{"compound": "dissociative step CoCl → Co + Cl with all species adsorbed on Co/Si-terminated CoSi(100)", "method": "rev-vdW-DF2", "remark": "this method missed its lab check", "energy barrier for the surface reaction from the adsorbed initial state [eV]": 0.80}